Task: estimate the DFT (r2SCAN) result for monoclinic Pt6IrFe3 (#11).
Answer: electronic DOS at the Fermi energy 0.72 per eV per atom

Task: estimate the r²SCAN+rVV10 result for monoclinic In5Te6 (#12).
Answer: electronic DOS at the Fermi energy 0.25 per eV per atom

Q: What does DFT (r2SCAN) give for monoclinic Pt6Mg5Y (#10)?
A: The electronic DOS at the Fermi energy is 0.24 per eV per atom.

Q: What does DFT (r2SCAN) give for cubic AgCa (#221)?
A: The electronic DOS at the Fermi energy is 0.78 per eV per atom.

Q: What does DFT (r2SCAN) give for orthorhombic Al6ZnFe5 (#65)?
A: The electronic DOS at the Fermi energy is 0.34 per eV per atom.

Q: What does DFT (r2SCAN) give for orthorhombic In3Au3Ca (#59)?
A: The electronic DOS at the Fermi energy is 0.32 per eV per atom.

Q: What does DFT (r2SCAN) give for tetragonal GaAg5Mg (#123)?
A: The electronic DOS at the Fermi energy is 0.30 per eV per atom.

Q: What does DFT (r2SCAN) give for CaSc2Au3 (P4/mmm)?
A: The electronic DOS at the Fermi energy is 0.60 per eV per atom.

Q: What does DFT (r2SCAN) give for AgAu5Zn6 (Cmmm)?
A: The electronic DOS at the Fermi energy is 0.23 per eV per atom.

Q: What does DFT (r2SCAN) give for LaCu2Ga2 (I4/mmm)?
A: The electronic DOS at the Fermi energy is 0.55 per eV per atom.

Task: estimate the DFT (r2SCAN) result for orthorhombic Zn2CoHf (#59).
Answer: electronic DOS at the Fermi energy 0.43 per eV per atom

Q: What does DFT (r2SCAN) give for trigonal AlCu2 (#164)?
A: The electronic DOS at the Fermi energy is 0.23 per eV per atom.

Q: What does DFT (r2SCAN) give for hexagonal Zn2FeTi6 (#189)?
A: The electronic DOS at the Fermi energy is 1.19 per eV per atom.

Q: What does DFT (r2SCAN) give for hexagonal SnHgBa (#194)?
A: The electronic DOS at the Fermi energy is 0.087 per eV per atom.

Q: What does DFT (r2SCAN) give for orthorhombic Zr6AsS2 (#58)?
A: The electronic DOS at the Fermi energy is 0.65 per eV per atom.

Q: What does DFT (r2SCAN) give for orthorhombic Ni4La3Ge2Si2 (#71)?
A: The electronic DOS at the Fermi energy is 0.74 per eV per atom.

Q: What does DFT (r2SCAN) give for tetragonal PtPd4Sr2Sb3 (#115)?
A: The electronic DOS at the Fermi energy is 0.52 per eV per atom.

Task: estimate the DFT (r2SCAN) result for BaAuIn2Al (I4mm).
Answer: electronic DOS at the Fermi energy 0.42 per eV per atom

Q: What does DFT (r2SCAN) give for monoclinic Au5Rh2La5 (#12)?
A: The electronic DOS at the Fermi energy is 0.58 per eV per atom.

Q: What does DFT (r2SCAN) give for trigonal Sn2Cu2ScLa (#164)?
A: The electronic DOS at the Fermi energy is 0.35 per eV per atom.

Task: estimate the DFT (r2SCAN) result for Ca2AgIn (Pmma).
Answer: electronic DOS at the Fermi energy 0.57 per eV per atom

Q: What does DFT (r2SCAN) give for tetragonal Rh3Zr2Sc (#123)?
A: The electronic DOS at the Fermi energy is 0.81 per eV per atom.

Q: What does DFT (r2SCAN) give for L12 Pd3Pt (Pm-3m)?
A: The electronic DOS at the Fermi energy is 1.35 per eV per atom.

Task: estimate the DFT (r2SCAN) result for monoclinic Cu8Ge3 (#12).
Answer: electronic DOS at the Fermi energy 0.31 per eV per atom